DFT results

Within HSE06, Sc2NiAl8 (space group P4/mmm) is found to have a frequency of the lowest Γ-point optical mode (negative values denote imaginary frequencies) of 130.2 cm⁻¹.